DFT results

Calculations on an O atom (bonded to 3 In and 1 Zn at 1.94 to 2.25 Å) in amorphous InGaZnO4 (defect-free, quenched sample 3) with r2SCAN with semicore states (remark: such values missed their lab check; a learned potential made the glass) yield a ¹⁷O quadrupole coupling C_Q (eQV_zz/h) of -1.60 MHz.